Calculated properties

1. InAl3As4 [No. 215], point defect Ir_In, an ordered alloy: hybrid DFT (HSE06) d_min(Ir–As), q = +2 2.38 Å, off-center distance of the Ir dopant, charge state +2 0.02 Å, d_min(Ir–As), q = +1 2.40 Å, off-center distance of the Ir dopant, charge state +1 0.07 Å, d_min(Ir–As), q = 0 2.42 Å, off-center distance of the Ir dopant, charge state 0 0.01 Å